{"formula": "diffusion of subsurface S toward the stepped Ir(211) surface", "case": "1.4 sulfur atoms per square nanometer, reaching the best surface site from the best buried site no deeper than 2.15 Å", "xc": "BEEF-vdW + harmonic transition-state theory on rescaled rev-vdW-DF2 geometries and vibrations", "remark": "not checked against measurements; a host atom moved far off its site; the saddle leads to a state with a displaced host atom", "base-10 logarithm of the rate constant in s⁻¹ at 200 °C": 12.0, "base-10 logarithm of the rate constant in s⁻¹ at 300 °C": 12.2, "base-10 logarithm of the rate constant in s⁻¹ at 400 °C": 12.3}
{"formula": "unsupported (0001) nanosheet of 6 cation layers taken from the wurtzite polymorph of AlN (P6_3mc)", "case": "2×2 cell, with 1 × (Cl⁻ added on the positive face and H⁺ added on the negative face) per 33 Å² cell, faces named by its polarization as cut", "xc": "one-shot HSE06 on r2SCAN+rVV10 orbitals and geometries", "remark": "not checked against measurements; the film left that phase as it relaxed, and what it became depends on the search; sensitive to the arrangement of H; the k-mesh can miss a band edge", "ionization potential of the positively poled surface [eV]": 8.37, "ionization potential of the negatively polarized surface [eV]": 4.39, "electron affinity (positive polarization face) [eV]": 5.11, "P− surface electron affinity [eV]": 1.12, "calculated bandgap (counting any surface states) [eV]": 3.26}
{"formula": "Au substituting for W in amorphous Ru46W28N26", "case": "site-averaged", "xc": "RPBE on r2SCAN geometries", "remark": "not checked against measurements; a learned potential made the glass; only 2 sites gave a value", "substitutional energy with respect to bulk gold and bulk tungsten [eV]": 1.94}
{"formula": "wurtzite gallium mononitride", "case": "Na_Ga, charge state +1, 3 unpaired electrons, free-carrier scattering neglected, directionally averaged", "xc": "HSE06 (partly with r2SCAN force constants) + T-matrix and Boltzmann transport", "remark": "the same calculation in r2SCAN missed its lab check on dopants that give free carriers; the defect's scattering is probably a little low; leaves out scattering by the defect's spin or reorientation; the change in the bonds probably reaches beyond the atoms calculated; from a small supercell, whose images affect the defect strongly", "n_defect for a 10% reduction in κL at 300 K [per cm³]": 3.8e+18, "n_defect for a 50% reduction in κL at 300 K [per cm³]": 4.6e+19}
{"formula": "Ti", "sg": "P63/mmc", "case": "S trapped at a vacancy, S next to 10 Ti", "xc": "DFT (r2SCAN)", "remark": "not checked against measurements", "interstitial S–vacancy binding energy without zero-point correction (positive = attractive) [eV]": 1.46, "binding energy Eb between the vacancy and the S interstitial (zero-point vibrations included, positive if binding is favourable) [eV]": 1.49}
{"formula": "diamond cubic elemental silicon", "sg": "Fd-3m", "case": "O_Si, spin magnetic moments of 1 and 0 μB in charge states +1 and 0, respectively", "xc": "hybrid DFT (HSE06)", "remark": "it has rearranged away from the named sites; a lower electronic state was found; such values missed their lab check", "relaxation energy in charge state 0, from the equilibrium geometry of charge state +1 [eV]": 0.35}
{"formula": "Ta(CH3)3Cl adsorbed on Al-terminated Al3Ta(110) precovered with 2.9 C2H5 per nm²", "case": "1.4 nm² cell", "xc": "r2SCAN+rVV10//rev-vdW-DF2", "remark": "the same calculation in rev-vdW-DF2 missed its lab check on clean surfaces", "ΔE_form (ref. Ta(s), CH4(g), HCl(g), H2(g)) [eV]": 0.23, "E_ads − E_ads(clean surface), positive if weaker [eV]": 0.20}
{"formula": "hydroxylated α-Al2O3(0001), with 15.3 bridging OH per nm²", "case": "band of the O-H stretch of OH bonded to two Al (the higher in wavenumber of 2 such; 2 modes per cell) at the reacting site before the step O-H* + RuCp2 → O-Ru(C5H5)* + CpH, 1.4 nm² cell", "xc": "rev-vdW-DF2", "remark": "such values missed their lab check in r2SCAN+rVV10", "intensity-weighted band center in the harmonic approximation [cm⁻¹]": 3732}
{"formula": "β-trisilicon tetranitride", "case": "Mg_Si, charge state -2", "xc": "PBEsol (partly with r2SCAN force constants) + T-matrix", "remark": "not checked against measurements; the defect's scattering is probably a little low; a charged defect's resonance can depend on the cell's size; this method makes the pure crystal's conductivity far too high", "lowest-lying phonon scattering resonance frequency, phase-shift derived, sharp or broad [THz]": 6.0}
{"formula": "Mg_Al point defect close to the interface of amorphous Al2O3 on amorphous InGaZnO4", "case": "z = 0.5 Å into a-Al2O3 (z = 0 at interface 2), bonding neighbors: 4 O", "xc": "hybrid DFT (HSE06)", "remark": "one site in one model; this method missed its lab check", "isotropic O-17 hyperfine coupling constant of the atom with the largest spin density, charge state 0 [MHz]": -71.9}
{"formula": "gaseous GaMe(PH3)", "case": "name: methyl(phosphine)gallium", "xc": "binary-encounter-Bethe (BEB) theory on G0W0 levels//ωB97X-D3(BJ)", "remark": "not checked against measurements", "ionization rate constant Kiz for Maxwellian electrons at Te = 2 eV [m³/s]": 9.5e-16, "ionization rate constant Kiz for Maxwellian electrons at Te = 3 eV [m³/s]": 5.2e-15, "ionization rate constant Kiz for Maxwellian electrons at Te = 5 eV [m³/s]": 2.5e-14, "ionization rate constant Kiz for Maxwellian electrons at Te = 10 eV [m³/s]": 1.1e-13}
{"formula": "amorphous In-Ga-Zn-O (In:Ga:Zn = 4:1:1)", "case": "O atom (bonded to 3 In and 1 Zn; 3.44 Å from the defect) at an O vacancy (charge 0; the missing O was bonded to 4 In; nearest metals In at 1.6 Å, In at 1.9 Å, In at 2.0 Å, In at 2.7 Å and In at 3.6 Å)", "xc": "DFT (r2SCAN)", "remark": "such values missed their lab check; a learned potential made the glass", "¹⁷O NMR quadrupolar coupling parameter C_Q [MHz]": -2.01, "η (EFG)": 0.17}
{"formula": "non-crystalline As2Se3", "case": "reaction As-As + H2 → As-H + H-As of one molecule with one As-As bond, mean value for 2 representative bonds", "xc": "rev-vdW-DF2 on r2SCAN+rVV10 geometries", "remark": "barely checked against measurements; a learned potential made the glass; probably about 0.2 eV too low, to judge by coupled cluster on molecules; many such bonds gave no path", "barrier height ΔE‡ relative to the infinitely separated molecule and glass [eV]": 1.71, "ΔE‡ relative to the molecule's lowest minimum beside the bond [eV]": 1.58}
{"formula": "CaF2 (calcium difluoride)", "sg": "Fm-3m", "case": "Au_Ca", "xc": "r2SCAN with HSE06 band edges", "remark": "spin-orbit coupling matters here, and is left out; less sure for a partly filled d or f shell; the carriers may be the host's own; a charge may not be stable; the host's gap may be too narrow; this method missed its lab check", "E(+1/+2) - E_VBM [eV]": 1.11, "E_CBM - E(+1/+2) [eV]": 8.33}
{"formula": "amorphous In-Ga-Zn-O (In:Ga:Zn = 2:1:3)", "case": "Zn atom (bonded to 4 O; to 5 O without the defect; 2.04 Å from the defect) at an O vacancy (charge 0; the missing O was bonded to 1 In and 3 Zn; nearest metals In at 1.4 Å, Zn at 1.9 Å, Zn at 2.0 Å, Zn at 2.2 Å and Zn at 3.2 Å)", "xc": "HSE06 on r2SCAN geometries", "remark": "such values missed their lab check; a learned potential made the glass", "⁶⁷Zn NMR quadrupolar coupling parameter C_Q [MHz]": 22.3}
{"formula": "α-cristobalite SiO2(101) with 4.9 single silanols per nm²", "case": "band of the bend of OH bonded to Ru and Si (mixed with the Si-O stretch of O bonded to Ru and Si; one mode per cell) at the reacting site after the step O-Ru(EtCp)* + N2H4 → O-Ru(NHNH2)* + EtCpH (earlier: Ru(EtCp)(dmpd) binds at O-H and loses dmpd as Hdmpd; dmpd = 2,4-dimethylpentadienyl), 1.6 nm² cell", "xc": "DFT (PBEsol)", "remark": "such values missed their lab check in r2SCAN+rVV10; the product may have lower forms", "harmonic vibrational frequency [cm⁻¹]": 1043}
{"formula": "freestanding anatase (I41/amd) TiO2 (101) slab with 6 cation layers", "case": "2×1 lateral cell (39 Å²), no adsorbates, 1 substitutional Si at Ti sites, dopants in the subsurface cation layer", "xc": "r2SCAN+rVV10", "remark": "not checked against measurements", "mean bond-vector displacement upon doping in cation plane 1 from the face nearest the dopants [Å]": 0.06, "mean bond-vector displacement upon doping in cation plane 2 from the face nearest the dopants [Å]": 0.11, "mean bond-vector displacement upon doping in cation plane 3 from the face nearest the dopants [Å]": 0.05, "mean bond-vector displacement upon doping in cation plane 4 from the face nearest the dopants [Å]": 0.02, "mean bond-vector displacement upon doping in cation plane 5 from the face nearest the dopants [Å]": 0.01, "mean bond-vector displacement upon doping in cation plane 6 from the face nearest the dopants [Å]": 0.01}
{"formula": "ferroelectric LiTaO3", "sg": "R3c", "case": "Pd on Li's site", "xc": "hybrid DFT (HSE06)", "distance between Pd and its nearest neighbor O in the +3 charge state [Å]": 1.97, "off-center displacement of Pd (charge state +3) [Å]": 0.31, "distance between Pd and its nearest neighbor O in the +2 charge state [Å]": 2.01, "off-center displacement of Pd (charge state +2) [Å]": 0.25, "distance between Pd and its nearest neighbor O in the +1 charge state [Å]": 2.17, "off-center displacement of Pd (charge state +1) [Å]": 0.14}
{"formula": "bixbyite yttrium sesquioxide", "case": "(Ca_Y–N_O) defect complex, charge +1, spin 1/2, on the Y site with 6 O at a mean 2.28 Å, about C1 symmetry, nucleus: Ca with 5 O at 2.27 to 2.33 Å and 1 N at 2.36 Å, part of the defect, 2.36 Å from the atom with the most spin", "xc": "r2SCAN on HSE06 geometries", "eQV_zz/h for ⁴³Ca [MHz]": -2.32, "integrated spin magnetization in the atom's Voronoi volume [electrons]": 0.014}
{"formula": "one Pt adatom on the Cu(100) surface biaxially compressed by 3%", "xc": "RPBE", "remark": "not checked against measurements", "adatom migration barrier for hopping in the most favorable direction [eV]": 0.820, "exchange diffusion barrier with a surface atom [eV]": 0.851}
{"formula": "polar Pca2₁ phase of ZrO2 with 6.25 cat.% Nb and N on 3.12% of anion sites", "case": "no applied stress, one quasirandom Zr30Nb2O62N2 supercell, single-domain homogeneous reversal by way of the T phase (P4_2/nmc)", "xc": "DFT (PBEsol)", "remark": "the same calculation in r2SCAN+rVV10 missed its lab check; real films switch at far lower fields", "homogeneous-switching coercive field from the path's steepest slope, forward [MV/cm]": 9.0, "intrinsic Ec from the steepest slope of the path (backward) [MV/cm]": 10.4}
{"formula": "B-diniobium pentoxide", "case": "Zn_Nb, Δμ_Zn = 0 eV, Δμ_Nb = 0 eV, relative to the elemental phases", "xc": "r2SCAN with HSE06 band edges", "remark": "not checked against measurements", "E_f(q = -3, EF = E_VBM) [eV]": 14.10, "formation energy with the Fermi level at midgap [eV]": 8.01}
{"formula": "non-crystalline GaF3", "case": "ligand transfer F* + TiCl4 → Cl* + TiFCl3, which hands Cl to a top Ga atom (originally bonded to 5 F), surface unit cell of 1.39 nm²", "xc": "ωB97M-V//r2SCAN+rVV10", "remark": "not checked against measurements; one site of one small amorphous model", "ΔE of the deepest bound state found vs. the separated reactants [eV]": -2.33, "ΔEr from the lowest-energy bound state found to the separated products [eV]": 1.68}
{"formula": "Ga-As bond breaking by HBr(aq) in GaAs modeled as a GaCl2(H2O)-AsH2 cluster", "case": "3 additional explicit water molecules, 1 M preassociated etchant, incoming ligand binds to the metal first", "xc": "ωB97M-V/SMD//B3LYP-D4", "remark": "this method missed its lab check; the change with temperature is unreliable; the metal has fewer neighbors than in many solids, so may react far more easily than its film; the metal may hold too few waters; ωB97M-V's barriers on metals are below measured ones", "overall free-energy barrier ΔG‡ (80 °C, largest climb from the reactants or any earlier minimum) [kJ/mol]": 48.5, "per-bond log10 TST rate (rate in s⁻¹) for 1 M preassociated etchant at T = 80 °C": 5.7}
{"formula": "amorphous SiBCN network in which 8% of the atoms are hydrogen (simulation cell Si28B24N54C8H10)", "case": "reaction B-N + HBr → B-Br + H-N of one molecule with one B-N bond, cleaving one typical 1.44 Å bond, attacked B center with 2 N and 1 C ligands, leaving N linked to 2 B and 1 Si, angles to the bond at the leaving atom 98° and 129°", "xc": "r2SCAN+rVV10", "remark": "barely checked against measurements; the glass is a bond-switching model; this glass's gap and easiest reactions may be those of defects; probably about 0.2 eV too low, to judge by coupled cluster on molecules; the attacked bond doesn't fully break", "barrier height ΔE‡ relative to the infinitely separated molecule and glass [eV]": 2.43, "ΔE‡ relative to the molecule's lowest minimum beside the bond [eV]": 0.23}
{"formula": "wurtzite AlN with Ca on 16.7% of the cation sites and Si on 16.7% of the cation sites", "case": "(0001) film at 0% biaxial strain, one quasi-random Al32Ca8Si8N48 cell, lowest unconstrained path found for polarization reversal in 48 formula units", "xc": "DFT (PBEsol)", "remark": "not checked against measurements", "switching barrier Eb [meV per formula unit]": 63.6}
{"formula": "CH3CH(CH3)O* dissociation to CH3CHCH3* and O* on C54-phase TiSi2(131) with mixed Si/Ti termination (indexed with a < b < c)", "xc": "r2SCAN+rVV10//rev-vdW-DF2", "remark": "the same calculation in rev-vdW-DF2 missed its lab check", "activation barrier relative to the adsorbed reactant [eV]": 0.93}
{"formula": "(001)-oriented monoclinic ZrO2 after surface hydroxylation (7.5 × 10¹⁴ OH/cm² in bridging sites)", "case": "surface Zr atom (bonded to 6 O, and to N of the adsorbate; 1.0 Å below the adsorbate-free surface's top heavy atom) beside the adsorbed product of the step O-H* + Hf(NMe2)4 → O-Hf(NMe2)3* + HNMe2, surface coverage 0.93 nm⁻²", "xc": "r2SCAN ΔSCF on r2SCAN+rVV10 geometries", "remark": "its lab check passed, but had no case like this; its calibration, in a metal, may not carry over; the product may have lower forms; less sure for a transition metal in a compound", "Zr 3d5/2 core-level binding energy (CLBE, from the surface's pre-adsorption vacuum level, aligned to one measured peak) [eV]": 186.47}
{"formula": "AlAs (aluminium arsenide)", "sg": "F-43m", "case": "recoil event initiated on the arsenic sublattice, one 46.9 eV recoil event along [-0.08 -1 -0.75] in a 144-atom cell at 0 K, 4-fold coordinated by Al, launched 33° from the vector to a bonded neighbour, initial line of flight passing 0.6 Å from the As atom 4.0 Å ahead", "xc": "HSE06 on r2SCAN geometries", "remark": "not checked against measurements", "maximum potential energy along the trajectory relative to the perfect crystal [eV]": 33.44}
{"formula": "the gas-phase protolysis IrCl3 + CH3CH(CH3)OH → Ir(CH3CH(CH3)O)Cl2 + HCl", "xc": "r2SCAN-D4//ωB97X-D3(BJ)", "remark": "the same calculation in ωB97M-V missed its lab check on transition metals' reaction enthalpies; strong spin-orbit coupling is left out", "enthalpy change from reactants to products at 298 K [kJ/mol]": 16.4}
{"formula": "amorphous In-Ga-Zn oxide (In:Ga:Zn = 5:1:6)", "case": "Zn atom (bonded to 4 O; 3.58 Å from the defect) at interstitial H (charge +1; as a hydroxyl; nearest metals Zn at 2.4 Å, Ga at 2.5 Å, In at 2.7 Å, In at 2.7 Å and In at 3.0 Å)", "xc": "DFT (r2SCAN)", "remark": "not checked against measurements; a learned potential made the glass; includes a lasting rearrangement of the glass; without the cell's charged background, about 0.2 eV higher per unit of positive charge; with the core hole its sign may differ", "initial-state chemical shift of the Zn 1s binding energy from its mean in the defect-free film [eV]": -0.17, "initial-state zinc 1s core-electron binding energy minus that of the same atom without the defect [eV]": -0.13}
{"formula": "substitutional carbon (C_O) with additional hydrogen near the a-HfO2/a-InGaZn4O7 heterointerface", "case": "in the amorphous HfO2, 0.2 Å away from interface 1", "xc": "hybrid DFT (HSE06)", "remark": "one site in one model; its depth differs with its charge; not checked against measurements", "energy gain on capture of a free H atom (positive if bound) without change of the charge state -1 [eV]": 3.81}